YSc2PdO [P4/mmm] | r²SCAN | position of the reflectivity dip: 420 nm | reflectivity at the dip: 36 %
triclinic NbDySrBaO$_6$ [P$\bar{1}$, No. 2] | r²SCAN (remark: 4f levels left out) | calculated direct band gap: 3.74 eV
monoclinic C$_{14}$H$_{12}$CdN$_6$O$_6$ [P2$_1$/c, No. 14] | r2SCAN+rVV10 | principal EFG component V$_{zz}$ at the Cd site: -10.5 ×10²¹ V/m² | η$_Q$(Cd): 0.07
orthorhombic Y$_4$PTe$_3$ [Cmmm, No. 65] | r2SCAN+rVV10 | B$_0$: 70 GPa